First-principles data

We ran rev-vdW-DF2 on SiH(CH₃)₃ adsorbate on Ru(0001) with a preadsorbed Me-amd density of 3.1 nm⁻² (1.59 nm² cell, Me-amd: N,N'-dimethylacetamidinate) (remark: this method missed its lab check on clean surfaces; it may split as it lands; the clean surface's cell may differ in width) and found that its shift in adsorption energy vs. the clean surface (positive if weaker) is 0.03 eV.